Computed values

* bare α-quartz SiO2(0001) reconstructed into surface Si–O–Si bridges, etch step (*O)3SiF + HF(g) + HF(g) → (*O)2SiF2 + *OH + HF(g) (HF breaking the Si-O back bond, with a second HF as the proton's relay; once the site has reacted with 1 HF), 1.44 nm² slab model: HSE06-D3(BJ)//r2SCAN+rVV10 with a ωB97M-V cluster correction (remark: r2SCAN+rVV10 missed its lab check on barriers) activation barrier (from the adsorbed state) 0.90 eV, transition-state energy (relative to the separated reactants) 0.25 eV, reverse barrier (from the adsorbed products) 0.35 eV